1. OH/H-terminated Ge(100)-(2×1) (one of each per dimer, all OH on one side of the row), etch step (*Ge)2(*GeH)Ge(OH) + HF(g) + H2O(g) → (*Ge)2GeF(OH) + *GeH2 + H2O(g) (HF breaking the Ge-Ge dimer bond, with H2O as the proton's relay), reacting Ge with initial Ge–O 1.80 Å and Ge–Ge 2.44, 2.45, 2.51 Å, 2.51 Å bond cleaved, 1.28 nm² supercell: r2SCAN+rVV10 (remark: not checked against measurements) energy change on co-adsorbing the two unreacted molecules (negative means bound) -1.62 eV, overall reaction energy (isolated reactants to isolated products) -0.59 eV, reaction energy from separated reactants to adsorbed products -1.19 eV, desorption energy E_des of the volatile product 0.60 eV